DFT results

| Formula | Symmetry | Case | Functional | Remark | Result | measured |
|---|---|---|---|---|---|---|
| rock-salt titanium(III) nitride | Fm-3m | - | r²SCAN | doubtful: it includes the strain energy of another functional's geometry | E_f -1.92 eV/atom | formation enthalpy = -338 kJ/mol (rock-salt (B1), 293 K) |
| iridium platinum oxide (IrPtO4) | Cmmm | (100) facet, slab thickness = 9.7 Å | MACE-MPA-0 (machine-learned potential) | - | specific surface energy 0.88 J/m² | - |
| ordered Mg0.5Zn0.5S0.5Se0.5 | P3m1 | - | SCAN | doubtful: it includes the strain energy of another functional's geometry | E_f -1.21 eV/atom | - |
| ordered Mo0.5W0.5S2 | C2/m | isolated sheet, thickness of 2 layers | AM05 | - | ionization potential (IP) 5.37 eV | - |
| diamond cubic elemental silicon | Fd-3m | (001) facet, d_slab = 13.6 Å, hydrogen termination | r²SCAN | - | E_vac − E_CBM 3.86 eV | - |
| WSSe | R3m | isolated sheet, thickness of 3 layers | PBE+D3(BJ) | - | mean nearest-neighbour (NN) spacing 2.454 angstrom; separation of the outermost nuclei along the surface normal 15.71 angstrom; average layer-to-layer distance 6.222 angstrom | - |
| hafnium zirconium titanium selenide (HfZrTiSe6) | R3 | isolated sheet, thickness of 2 layers | PBE+D3(BJ) | - | work function Φ 5.30 eV | - |
| nickel aluminum arsenide (Ni2AlAs) | Pmn21 | (100) facet, slab thickness = 7.0 Å | GGA-PBEsol | - | work function Φ 4.72 eV | - |
| cesium rubidium sodium oxide (CsRb3Na2O6) | Pmm2 | - | r²SCAN | - | volume 20.5 Å3/atom | - |
| magnesium zinc oxide (Mg5ZnO6) | P31m | - | r²SCAN | - | a-axis length 5.665 angstrom; cell length c 5.082 angstrom | - |
| HfTiO4 | C2/m | (100) surface, 12.1 Å film | r²SCAN | doubtful: it includes the strain energy of another functional's geometry | specific surface energy 1.00 J/m² | - |
| potassium thallium iodide (KTlI2) | P4/mmm | neutral K on the Tl site, pure-element reservoirs, 32-atom supercell | GGA-PBE | - | energy of formation -1.62 eV | - |
| Mg2CdZn3O6 | P3m1 | P substituting for O (site 5 of 6), 1 in 18 | LDA | doubtful: the moment doesn't fit the electron count, so bands are partly filled on this k-mesh | calculated energy gap between occupied and unoccupied states 0.000 eV | - |
| In4Te3 (tetraindium tritelluride) | R-3m | Cl replacing Te (site 2 of 2), Cl doping level: 16.7% | GGA-PBEsol | - | electronic density of states near the Fermi level (within about 0.4 eV) 0.357 states/eV per atom | - |
| Mg6SeTe5 | Cm | - | r²SCAN | - | calculated bandgap energy 2.90 eV | - |
| Pt-Pd compound PtPd | I41/amd | (110) facet, slab thickness = 5.6 Å | GGA-PBE | - | mean nearest-neighbour (NN) spacing 2.689 angstrom; z_max − z_min of the slab's atomic positions 4.148 angstrom; smallest interatomic separation 2.673 angstrom | - |